{"formula": "L12 Au3Pt", "sg": "Pm-3m, cubic", "xc": "PET-OMAD-S (machine-learned potential)", "V/N [Å³/atom]": 16}